crystal & system & theory & remark & ground-state partial charge on Mo from Bader analysis [e] & Bader charge of Mo with the core hole (hole charge included) [e] \\
\hline
clean Mo(110) & surface Mo atom (bonded to H and 10 Mo; level with the adsorbate-free surface's top heavy atom; one of 4 alike) beside the adsorbed product of the step H2 → H* + H* (H2 dissociates at a bond to H), coverage 0.89 × 10¹⁴ cm⁻² & r2SCAN on r2SCAN+rVV10 geometries & the product may have lower forms & 0.08 & -0.35 \\